Relaxed structures from a DFT study of In on Ge's site next to Sb on Ge's site in Ge (Fd-3m); at the measured lattice

They can include metastable forms, forms that only their symmetry keeps from distorting, and reference structures, such as a clean host or a free molecule. Many lattices were held, and may come from another functional. Learned potentials proposed many of the starting structures, and made any amorphous part.

A supercell with the defect (214 Ge, 1 In and 1 Sb atoms), relaxed in r2SCAN:
216
Lattice="-16.9712 0.0001 0 -0.0001 16.9732 0 0 0 -16.9735" pbc="T T T"
Ge -10.61 0.706 -16.262
Ge -7.786 3.538 -16.262
Ge -13.408 3.562 -16.266
Ge -16.259 6.368 -16.26
Ge -10.599 6.375 -16.261
Ge -4.953 6.371 -16.262
Ge -13.435 9.195 -16.262
Ge -7.79 9.185 -16.261
Ge -2.121 9.196 -16.263
Ge -16.267 12.034 -16.269
Ge -10.61 12.02 -16.262
Ge -4.978 11.993 -16.265
Ge -7.784 14.844 -16.259
Ge -13.448 14.854 -16.269
Ge -4.973 0.686 -16.234
Ge -16.18 0.792 -16.177
Ge -2.103 3.558 -16.235
Ge -2.212 14.764 -16.179
Ge -14.853 10.616 -14.857
Ge -12.028 13.442 -14.857
Ge -12.017 2.126 -14.846
Ge -6.377 2.124 -14.839
Ge -0.685 2.149 -14.812
Ge -14.843 4.954 -14.847
Ge -9.194 4.955 -14.847
Ge -3.537 4.964 -14.839
Ge -12.02 7.783 -14.849
Ge -6.367 7.782 -14.847
Ge -0.705 7.784 -14.85
Ge -9.194 10.609 -14.849
Ge -3.537 10.606 -14.846
Ge -6.366 13.432 -14.847
Ge -0.729 13.404 -14.819
Ge -3.56 16.245 -14.812
Ge -14.813 16.29 -14.817
Ge -9.195 16.266 -14.849
Ge -13.403 0.704 -13.403
Ge -7.789 0.704 -13.425
Ge -2.119 0.704 -13.437
Ge -10.606 3.538 -13.433
Ge -4.951 3.535 -13.432
Ge -16.264 3.564 -13.406
Ge -13.433 6.367 -13.434
Ge -7.779 6.364 -13.434
Ge -2.12 6.375 -13.426
Ge -16.261 9.195 -13.435
Ge -10.609 9.194 -13.434
Ge -4.953 9.192 -13.433
Ge -13.438 12.024 -13.438
Ge -7.782 12.019 -13.434
Ge -2.119 11.992 -13.407
Ge -10.61 14.847 -13.435
Ge -4.978 14.85 -13.408
Ge -16.267 14.855 -13.449
Ge -14.842 2.126 -12.019
Ge -9.195 2.126 -12.018
Ge -3.532 2.12 -12.024
Ge -12.019 4.953 -12.022
Ge -6.364 4.952 -12.022
Ge -0.704 4.97 -12.005
Ge -14.845 7.783 -12.024
Ge -9.192 7.781 -12.023
Ge -3.538 7.783 -12.018
Ge -12.022 10.611 -12.025
Ge -6.364 10.608 -12.023
Ge -0.706 10.591 -12.005
Ge -14.853 13.442 -12.031
Ge -9.194 13.435 -12.023
Ge -3.537 13.432 -12.02
Ge -12 16.266 -12.003
Ge -6.381 16.263 -12.005
Ge -0.703 16.265 -12.024
Ge -16.261 0.706 -10.609
Ge -10.597 0.708 -10.597
Ge -4.954 0.707 -10.608
Ge -13.432 3.538 -10.605
Ge -7.779 3.538 -10.607
Ge -2.122 3.538 -10.608
Ge -16.259 6.376 -10.599
Ge -10.607 6.365 -10.607
Ge -4.952 6.364 -10.608
Ge -13.434 9.195 -10.609
Ge -7.78 9.193 -10.607
Ge -2.123 9.185 -10.599
Ge -16.261 12.021 -10.61
Ge -10.609 12.02 -10.609
Ge -4.953 12.019 -10.606
Ge -13.435 14.847 -10.609
Ge -7.79 14.846 -10.6
Ge -2.121 14.848 -10.611
Ge -12.015 2.126 -9.197
Ge -6.365 2.124 -9.196
Ge -0.703 2.125 -9.2
Ge -14.843 4.955 -9.196
Ge -9.192 4.952 -9.194
Ge -3.536 4.953 -9.197
Ge -12.019 7.781 -9.196
Ge -6.364 7.78 -9.195
Ge -0.704 7.784 -9.198
Ge -14.845 10.61 -9.197
Ge -9.192 10.608 -9.196
Ge -3.538 10.604 -9.198
Ge -12.02 13.435 -9.197
Ge -6.367 13.433 -9.196
Ge -0.705 13.435 -9.198
Ge -14.846 16.266 -9.197
Ge -9.194 16.264 -9.196
Ge -3.537 16.264 -9.2
Ge -13.424 0.704 -7.788
Ge -7.793 0.709 -7.792
Ge -2.121 0.706 -7.79
Ge -16.261 3.538 -7.785
Ge -10.607 3.537 -7.778
Ge -4.954 3.54 -7.784
Ge -13.432 6.364 -7.779
Ge -7.78 6.365 -7.78
Ge -2.123 6.378 -7.793
Ge -16.259 9.184 -7.79
Ge -10.607 9.193 -7.78
Ge -4.952 9.193 -7.779
Ge -13.433 12.019 -7.782
Ge -7.779 12.019 -7.779
Ge -2.12 12.011 -7.79
Ge -16.259 14.845 -7.783
Ge -10.599 14.847 -7.79
Ge -4.953 14.847 -7.786
Ge -14.836 2.124 -6.378
Ge -9.195 2.123 -6.366
Ge -3.534 2.122 -6.38
Ge -12.018 4.952 -6.366
Ge -6.364 4.952 -6.366
Ge -0.7 4.98 -6.395
Ge -14.843 7.781 -6.37
Ge -9.192 7.78 -6.367
Ge -3.536 7.782 -6.368
Ge -12.019 10.608 -6.368
Ge -6.364 10.607 -6.367
Ge -0.704 10.59 -6.385
Ge -14.844 13.433 -6.368
Ge -9.194 13.432 -6.37
Ge -3.537 13.425 -6.379
Ge -12.003 16.263 -6.383
Ge -6.392 16.261 -6.394
Ge -0.706 16.267 -6.378
Ge -16.234 0.688 -4.971
Ge -10.609 0.706 -4.952
Ge -4.999 0.717 -4.998
Ge -7.784 3.539 -4.954
Ge -2.131 3.584 -4.999
Ge -16.261 6.371 -4.953
Ge -10.607 6.364 -4.952
Ge -4.955 6.369 -4.954
Ge -13.432 9.191 -4.953
Ge -7.779 9.192 -4.952
Ge -2.123 9.193 -4.953
Ge -16.264 11.992 -4.978
Ge -10.606 12.018 -4.952
Ge -7.786 14.847 -4.952
Ge -2.103 14.821 -4.972
Ge -13.408 14.851 -4.976
Ge -13.431 3.535 -4.949
Ge -4.951 12.017 -4.95
Ge -0.624 2.237 -3.652
Ge -0.685 13.398 -3.563
Ge -14.812 16.245 -3.559
Ge -3.651 16.184 -3.65
Ge -12.022 2.119 -3.533
Ge -6.379 2.122 -3.536
Ge -14.836 4.964 -3.538
Ge -9.195 4.952 -3.537
Ge -3.534 4.966 -3.537
Ge -12.015 7.782 -3.541
Ge -6.365 7.782 -3.538
Ge -0.703 7.785 -3.54
Ge -14.842 10.604 -3.54
Ge -9.195 10.603 -3.54
Ge -3.532 10.609 -3.534
Ge -12.017 13.432 -3.54
Ge -6.377 13.425 -3.538
Ge -9.198 16.263 -3.539
Sb -2.171 0.756 -2.171
Ge -16.181 14.763 -2.207
Ge -13.437 0.702 -2.117
Ge -7.791 0.705 -2.12
Ge -10.609 3.538 -2.121
Ge -16.234 3.557 -2.102
Ge -4.999 3.584 -2.132
Ge -13.425 6.374 -2.119
Ge -7.793 6.377 -2.124
Ge -2.121 6.376 -2.12
Ge -16.261 9.195 -2.121
Ge -10.598 9.182 -2.123
Ge -4.954 9.193 -2.121
Ge -13.404 11.989 -2.118
Ge -7.789 12.01 -2.118
Ge -2.119 12.022 -2.119
Ge -10.61 14.847 -2.12
Ge -4.973 14.819 -2.1
Ge -14.812 2.145 -0.686
Ge -9.198 2.124 -0.704
Ge -12.003 4.968 -0.704
Ge -6.392 4.98 -0.702
Ge -0.706 4.963 -0.708
Ge -14.846 7.783 -0.707
Ge -9.194 7.782 -0.705
Ge -3.537 7.786 -0.705
Ge -12 10.589 -0.707
Ge -6.381 10.59 -0.704
Ge -0.703 10.61 -0.706
Ge -14.813 13.403 -0.731
Ge -9.195 13.434 -0.707
Ge -3.56 13.398 -0.686
Ge -12.02 16.263 -0.705
Ge -6.377 16.266 -0.707
Ge -3.651 2.236 -0.625
In -0.587 16.145 -0.587
